DFT results

crystal, system, method, remark, result
"substrate-free ZrO2 film 6 cation layers thick, cut parallel to the (111) plane of the monoclinic P21/c crystal", "unpassivated slab, 1 Ti in place of Zr per 49 Å² in-plane cell, dopants in the second cation plane from the surface", r2SCAN on r2SCAN+rVV10 geometries, not checked against measurements, solution energy with chemical potentials set by rutile TiO2 and m-ZrO2 0.196 eV per Ti; dopant-induced shift in the vacuum-level step ΔE_vac (dopant side minus far side) 0.13 eV
a free-standing (111) film of 6 cation layers cut from polar orthorhombic (Pca21) Hf0.5Zr0.5O2, "polar axis c, Hf and Zr in alternate planes, with 1 × (OH⁻ added on the positive face and H⁺ added on the negative face), doped with 1 Ti for Hf per 45 Å² cell, dopants in the outermost cation layer at the polarization's positive face", LDA on r2SCAN+rVV10 geometries, not checked against measurements, solution energy with chemical potentials set by rutile TiO2 and m-HfO2 -0.005 eV per Ti